DFT results

compound	case	functional	remark	bond length C-H [Å]	bond length C-C [Å]	height above the adsorbate-free surface's top heavy atom [Å]
bare β-Ga₂O₃ (010) surface	C atom (in C6H16NSi; bonded to 3 H and C; one of 4 alike) of reacted SiH3(NiPr2) (split into C6H16NSi (on Ga and O) and H (on Ga)), coverage 0.73 × 10¹⁴ cm⁻²	r2SCAN+rVV10	the surface is metastable, as it has a lower form; other products may be lower	1.09	1.53	4.1